Simulation summary

With r2SCAN meta-GGA, we obtain for Si substituting for Co at the coincidence interface of B20 CoSi(001) with Ta-terminated WC-type TaN(0001) (1 antisite/1.54 nm², 8:21 surface-cell match, twist angle 0°, strain in TaN of -0.5% and -1.5%) (remark: not checked against measurements; an idealized interface, with no sites tried inside the TaN; the host has moments that may be an artifact; the interface was relaxed in a higher electronic state; the conductor would break within itself first) an E_seg^FS, antisite from bulk CoSi to the CoSi fracture surface (negative = binding) of -2.54 eV. With r2SCAN meta-GGA, we obtain for S substituting for Co at the coincidence interface of B20 CoSi(001) with Ru(0001) (solute coverage 1 atom per 0.96 nm², 5:15 coincidence cell, 11.6° rotation, Ru strained 2.5% and -1.4%) (remark: not checked against measurements; an idealized interface, with no sites tried inside the Ru; the host has moments that may be an artifact; the interface was relaxed in a higher electronic state; the conductor would break within itself first) a free-surface segregation energy from a substitutional site in bulk CoSi (negative if bound) (solute on the Ru fracture surface) of -6.98 eV. Calculations on Co substituting for Si at the coincidence interface of B20 CoSi(001) with Ti(0001) (one antisite atom per 1.15 nm², matched at 6:15 surface cells, rotated by 0°, Ti strained by 3.4% and -0.5%) with r2SCAN meta-GGA (remark: not checked against measurements; an idealized interface, with no sites tried inside the Ti; the partner has distorted; a lower structure may exist; the host has moments that may be an artifact; the interface was relaxed in a higher electronic state; the conductor would break within itself first) yield an E_seg^FS, antisite from bulk CoSi to the CoSi fracture surface (negative = binding) of -0.30 eV. Calculations on Cu on the Co site at the coincidence interface between B20 CoSi(001) and Ti-terminated TiN(111) (interfacial solute density of one atom per 1.15 nm², 6:15 surface cells in coincidence at 0°, TiN side strained by 1.5% and -2.4%) with r2SCAN meta-GGA (remark: not checked against measurements; an idealized interface, with no sites tried inside the TiN; the host has moments that may be an artifact; the interface was relaxed in a higher electronic state; the conductor would break within itself first) yield a surface segregation energy of a substitutional solute from bulk CoSi onto the CoSi fracture surface (< 0 when bound) of -0.91 eV. With r2SCAN meta-GGA, we obtain for substitutional C on the Si site at the CSL interface of B20-type CoSi(001) against O-terminated α-quartz SiO₂(0001) (interfacial solute density of one atom per 1.54 nm², 8:7 surface cells in coincidence at 0°, SiO₂ side strained by 2.9% and 1.8%) (remark: not checked against measurements; an idealized interface, with no sites tried inside the SiO2; the partner has distorted; the host has moments that may be an artifact; the interface was relaxed in a higher electronic state; the conductor would break within itself first; the fracture surfaces are metastable; the bare oxygen-rich face may have a lower form) a surface segregation energy of a substitutional solute from bulk CoSi onto the CoSi fracture surface (< 0 when bound) of -3.37 eV.